DFT results

| formula | system | functional | remark | result |
|---|---|---|---|---|
| a-HfO2 (6.7 OH/nm²) | reaction Hf(NMe2)4 → HfC8H24N4(H)* (in which the surface's O-H bond parts, with what it took from the surface in brackets; Hf(NMe2)4 = tetrakis(dimethylamido)hafnium) at a full inhibitor layer of (dimethylamino)dimethyl(3,3,3-trifluoropropyl)silane (bound by SiMe2(C2H4CF3)(NMe2) + H* → SiC5H10F3* + C2H7N; 1.7 per nm²), 1.19 nm² supercell | ωB97M-V//r²SCAN+rVV10 | not checked against measurements; one patch of a glass that a learned potential made | transition-state energy (relative to the separated reactants) -0.13 eV; activation barrier (from the adsorbed state) 0.77 eV |
| bare TiN(100) slab | reaction [C7H6O]* + Ru(tmm)(CO)3 → [C7H6O]Ru(tmm)(CO)2* + CO (Ru(tmm)(CO)3 = tricarbonyl(trimethylenemethane)ruthenium) at a full inhibitor layer of benzaldehyde (bound by benzaldehyde → benzaldehyde*; 2.2 per nm²), less one molecule per cell,, 1.78 nm² supercell | rev-vdW-DF2//r²SCAN+rVV10 | not checked against measurements; from a constrained structure, not a true saddle | transition-state energy (relative to the separated reactants) 0.73 eV; activation barrier (from the adsorbed state) 1.48 eV |
| bare Cu(111) | reaction Si(NCO)4 → Si(NCO)3* + NCO* at a full inhibitor layer of aniline (bound by aniline → C6H6N* + ½ H2; 5.4 per nm²), less one molecule per cell,, 1.48 nm² cell | r²SCAN+rVV10 | not checked against measurements; a higher saddle may lie on the way; a surface atom is drawn up, over an unknown barrier; an unconfirmed saddle | transition-state energy (relative to the separated reactants) 2.31 eV; activation barrier (from the adsorbed state) 2.78 eV; shift of the transition-state energy by the inhibitor (inhibited less uninhibited surface, each at its best site) 2.03 eV |
| a-Al2O3 (7.2 OH/nm²) | reaction [C6H5O3P]H* + MoCl5 → [C6H5O3P]MoCl4* + HCl at a full inhibitor layer of phenylphosphonic acid (bound by PhPO3H2 + OH* → PC6H6O3* + H2O; 3.6 per nm²), 1.11 nm² supercell | optB88-vdW//r²SCAN+rVV10 | not checked against measurements; a chelated product may be lower; one patch of a glass that a learned potential made; the slab has a lower form | reaction energy (from the separated reactants to the separated products) 0.45 eV |
| bare tetragonal W2N(001), of the β-Mo2N type | reaction HfCl4 → HfCl3* + Cl* at a full inhibitor layer of (dimethylamino)trimethylsilane (bound by SiMe3(NMe2) → SiC5H14N* + ½ H2; 2.0 per nm²), less one molecule per cell,, 1.46 nm² cell | r²SCAN+rVV10 | its electronic state is in doubt; the slab has a lower form | reacting Hf-Cl distance at the transition state 3.07 Å; reacting Hf-W distance at the transition state 2.95 Å; reacting Cl-W distance at the transition state 2.83 Å |
| clean (110) facet of W | reaction Hf(MeCp)2Me2 → C14H19Hf* + H* (by C-H scission; Hf(MeCp)2Me2 = dimethylbis(methylcyclopentadienyl)hafnium) at a full inhibitor layer of acetic acid (bound by AcOH → C2H3O2* + ½ H2; 7.4 per nm²), less one molecule per cell,, 1.48 nm² supercell | rev-vdW-DF2//r²SCAN+rVV10 | not checked against measurements; its electronic state is in doubt | activation barrier (from the adsorbed state) 2.75 eV |
| hydroxylated m-ZrO2(-111) with 4.5 bridging OH/nm² | reaction O-H* + Zr(NMe2)4 → O-Zr(NMe2)3* + HNMe2 (Zr(NMe2)4 = tetrakis(dimethylamido)zirconium) at a full inhibitor layer of butanethiol (bound by BuSH + OH* → C4H9S* + H2O; 3.0 per nm²), supercell area 1.33 nm², p_gas = 10 Pa | transition-state theory on r²SCAN+rVV10 | not checked against measurements; an unconfirmed saddle; other bonds change too; the true top may be higher; with estimated vibrations | log10 of the net rate per site in s⁻¹, ignoring competing reactions (150 °C) 3.1; log10 of the net rate per site in s⁻¹, ignoring competing reactions (250 °C) 1.1; log10 of the net rate per site in s⁻¹, ignoring competing reactions (350 °C) -0.5 |
| a-Ta2O5 (4.7 OH/nm²) | reaction O-[C5H13O2Si]* + MoCl5 → O-MoCl4* + [C5H13O2Si]Cl at a full inhibitor layer of trimethoxy(propyl)silane (bound by Si(nPr)(OMe)3 + H* → SiC5H13O2* + CH4O; 1.6 per nm²), 1.27 nm² supercell | HSE06-D3(BJ)//r²SCAN+rVV10 | not checked against measurements; an unconfirmed saddle; one patch of a glass that a learned potential made; the slab has a lower form | transition-state energy (relative to the separated reactants) 0.36 eV; activation barrier (from the adsorbed state) 1.66 eV |
| β-Si3N4(0001) surface with 6.0 Cl atoms and 6.0 NH groups per nm² | RuO4 adsorbed, 1.50 nm² supercell | optB88-vdW//r²SCAN+rVV10 | not checked against measurements | molecular adsorption energy (negative if bound) -0.32 eV |
| clean (0001) facet of Ru | reaction Ru(acac)2(CO)2 → Ru(acac)2(CO)* + CO* (Ru(acac)2(CO)2 = bis(acetylacetonato)dicarbonylruthenium) at a full inhibitor layer of acetylacetone (enol) (bound by Hacac → C5H7O2* + ½ H2; 2.5 per nm²), supercell area 1.57 nm², p_gas = 10 Pa | transition-state theory on r²SCAN+rVV10 | not checked against measurements; a higher saddle may lie on the way; from a constrained structure, not a true saddle; other bonds change too; with estimated vibrations | log10 of the reverse rate constant in s⁻¹ (250 °C) 11.7 |
| Si(100)-(2×1), with one H on each dimer atom, carrying the product of MoOF4 → MoOF4* (with new covalent bonds, with further changes of bonds) | reaction MoF4(μ-O)* + H2 → MoHF3(μ-O)* + HF, 1.18 nm² supercell | rev-vdW-DF2//r²SCAN+rVV10 | not checked against measurements; a higher saddle may lie on the way; other bonds change too; the precursor's own reaction is doubtful; the saddle may be that of another motion | activation barrier (from the adsorbed state) 0.79 eV; transition-state energy (relative to the separated reactants) 0.74 eV; largest barrier from a minimum on the path itself 1.24 eV |
| clean (111) facet of Pt | reaction MoO2Cl2 → MoO2Cl* + Cl* at a full inhibitor layer of acetic acid (bound by AcOH → C2H3O2* + ½ H2; 7.2 per nm²), 1.67 nm² supercell | rev-vdW-DF2//r²SCAN+rVV10 | not checked against measurements; includes a rearrangement of the surface; the inhibitors move aside, over an unknown barrier | reaction energy (from the separated reactants to the adsorbed products) -0.54 eV |
| OH-terminated a-WO3 (4.1 OH/nm²) as a model for tungsten native oxide | reaction Ru(PhEt)(Et-chd) → C16H21Ru* + H* (by C-H scission; Ru(PhEt)(Et-chd) = (1-ethyl-1,4-cyclohexadiene)(ethylbenzene)ruthenium), supercell area 1.46 nm², p_gas = 10 Pa | transition-state theory on rev-vdW-DF2//r²SCAN+rVV10 | this method missed its lab check on sticking probabilities; a lower path may exist; an electron probably moves on adsorption; crowded by its periodic images; one patch of a glass that a learned potential made; the adsorbed molecule is an ion; the path runs on past a lower product; the path was followed in a higher electronic state; the product can fall back, so it assumes a further step that takes 1 s; with estimated vibrations | log10 of the net rate per site in s⁻¹, ignoring competing reactions (150 °C) -17.6; log10 of the net rate per site in s⁻¹, ignoring competing reactions (250 °C) -17.1; log10 of the net rate per site in s⁻¹, ignoring competing reactions (350 °C) -16.7; log10 of the net rate per site in s⁻¹, ignoring competing reactions (450 °C) -16.4 |
| bare TiSi2(001) in the C54 phase | reaction C4H7O* + H2O → butanal + OH* at a full inhibitor layer of butanal (bound by butanal → C4H7O* + H*; 3.8 per nm²), 1.57 nm² supercell | rev-vdW-DF2//r²SCAN+rVV10 | r2SCAN+rVV10 missed its lab check on layers' densities and losses; the saddle covers only part of the step; the slab has a lower form | activation barrier (from the adsorbed state) 0.16 eV; transition-state energy (relative to the separated reactants) -0.31 eV |
| clean (111) facet of Rh | reaction MoO2Cl2 → MoOCl2* + O*, supercell area 0.99 nm², p_gas = 10 Pa | transition-state theory on optB88-vdW//r²SCAN+rVV10 | r2SCAN+rVV10 missed its lab check on sticking probabilities; its electronic state is in doubt; r2SCAN+rVV10's magnetism here may be an artefact; with estimated vibrations | log10 of the rate constant of the reaction from the adsorbed state in s⁻¹ (250 °C) 5.4 |
| native oxide of molybdenum, modeled as amorphous MoO3 with 4.1 OH per nm² | bis(ethylbenzene)molybdenum adsorbed, supercell area 1.46 nm², p_gas = 10 Pa | transition-state theory on rev-vdW-DF2//r²SCAN+rVV10 | not checked against measurements; one patch of a glass that a learned potential made | log10 of the equilibrium fractional coverage by the intact molecule, ignoring reactions (250 °C) 0.0 |